Simulation summary

## cubic Tl$_3$NbS$_4$ in I-43m
r2SCAN+rVV10 and r2SCAN results
largest longitudinal component of the piezoelectric stress tensor in any direction: 0.58 C/m2
abs(d$_h$): 0.0 pC/N
largest squared electromechanical coupling coefficient for thickness vibration: 6.5 %

## hexagonal Ho$_3$CuSiS$_7$ in P6$_3$
r2SCAN results
largest longitudinal component of the piezoelectric stress tensor in any direction: 1.65 C/m2
largest longitudinal piezoelectric modulus d: 36.3 pC/N
maximum piezoelectric strain constant in shear: 40.0 pC/N
abs(d$_h$): 9.0 pC/N
maximum longitudinal piezoelectric voltage coefficient: 166 mV m/N
largest squared electromechanical coupling coefficient for thickness vibration: 17.2 %

## tetragonal CuGaSnS$_4$ in I-4
r2SCAN results
largest longitudinal component of the piezoelectric stress tensor in any direction: 0.24 C/m2
largest longitudinal piezoelectric modulus d: 3.7 pC/N
maximum piezoelectric strain constant in shear: 9.7 pC/N
abs(d$_h$): 0.0 pC/N
maximum longitudinal piezoelectric voltage coefficient: 41.4 mV m/N
largest squared electromechanical coupling coefficient for thickness vibration: 0.7 %

## triclinic Mg$_2$VWO$_6$ in P1
r2SCAN+U and HSE06 results
largest longitudinal component of the piezoelectric stress tensor in any direction: 0.83 C/m2
largest longitudinal piezoelectric modulus d: 3.9 pC/N
maximum piezoelectric strain constant in shear: 6.3 pC/N
abs(d$_h$): 0.9 pC/N
maximum longitudinal piezoelectric voltage coefficient: 21.1 mV m/N
largest squared electromechanical coupling coefficient for thickness vibration: 1.2 %

## triclinic TaTeO$_5$ in P1
r2SCAN results
largest longitudinal component of the piezoelectric stress tensor in any direction: 1.91 C/m2
largest longitudinal piezoelectric modulus d: 12.9 pC/N
maximum piezoelectric strain constant in shear: 17.7 pC/N
abs(d$_h$): 7.3 pC/N
maximum longitudinal piezoelectric voltage coefficient: 53.1 mV m/N
largest squared electromechanical coupling coefficient for thickness vibration: 6.2 %

## tetragonal CaLaMo$_2$O$_8$ in I-4
r2SCAN+U and HSE06 results
largest longitudinal component of the piezoelectric stress tensor in any direction: 0.25 C/m2
abs(d$_h$): 0.0 pC/N
largest squared electromechanical coupling coefficient for thickness vibration: 0.4 %
maximum thickness-shear electromechanical coupling coefficient k²: 5.1 %
largest effective transverse piezoelectric coefficient of a clamped film: 0.98 C/m2
energy-harvesting figure of merit FOM_max: 7.2 GPa

## hexagonal W$_3$MoSe$_4$S$_4$ in P-6m2
r2SCAN+rVV10 and r2SCAN results
largest longitudinal component of the piezoelectric stress tensor in any direction: 0.04 C/m2
largest longitudinal piezoelectric modulus d: 0.2 pC/N
maximum piezoelectric strain constant in shear: 0.5 pC/N
abs(d$_h$): 0.0 pC/N
maximum longitudinal piezoelectric voltage coefficient: 1.9 mV m/N
largest squared electromechanical coupling coefficient for thickness vibration: 0.0 %

## tetragonal Ca$_2$SiB$_2$O$_7$ in P-42$_1$m
r2SCAN results
largest longitudinal component of the piezoelectric stress tensor in any direction: 0.18 C/m2
largest longitudinal piezoelectric modulus d: 1.0 pC/N
maximum piezoelectric strain constant in shear: 2.0 pC/N
abs(d$_h$): 0.0 pC/N
maximum longitudinal piezoelectric voltage coefficient: 13.2 mV m/N
largest squared electromechanical coupling coefficient for thickness vibration: 0.2 %

## CaZrSi2O7 in C2
r2SCAN results
largest longitudinal component of the piezoelectric stress tensor in any direction: 0.75 C/m2
largest longitudinal piezoelectric modulus d: 5.3 pC/N
maximum piezoelectric strain constant in shear: 12.0 pC/N
abs(d$_h$): 0.9 pC/N
maximum longitudinal piezoelectric voltage coefficient: 52.4 mV m/N
largest squared electromechanical coupling coefficient for thickness vibration: 2.6 %

## Sr2FeGaO5 in Cmc21
r2SCAN+U and HSE06 results
largest longitudinal component of the piezoelectric stress tensor in any direction: 0.54 C/m2
largest longitudinal piezoelectric modulus d: 3.6 pC/N
maximum piezoelectric strain constant in shear: 5.5 pC/N
abs(d$_h$): 3.1 pC/N
maximum longitudinal piezoelectric voltage coefficient: 29.9 mV m/N
largest squared electromechanical coupling coefficient for thickness vibration: 1.8 %

## Tl2HgSnTe4 in I-42m
r2SCAN+rVV10 and r2SCAN results
largest longitudinal component of the piezoelectric stress tensor in any direction: 0.18 C/m2
largest longitudinal piezoelectric modulus d: 5.7 pC/N
maximum piezoelectric strain constant in shear: 10.2 pC/N
abs(d$_h$): 0.0 pC/N
maximum longitudinal piezoelectric voltage coefficient: 20.5 mV m/N
largest squared electromechanical coupling coefficient for thickness vibration: 0.2 %

## Mg2MnTaO6 in P1
r2SCAN+U and HSE06 results
largest longitudinal component of the piezoelectric stress tensor in any direction: 1.26 C/m2
largest longitudinal piezoelectric modulus d: 6.0 pC/N
maximum piezoelectric strain constant in shear: 9.2 pC/N
abs(d$_h$): 1.0 pC/N
maximum longitudinal piezoelectric voltage coefficient: 32.4 mV m/N
largest squared electromechanical coupling coefficient for thickness vibration: 2.7 %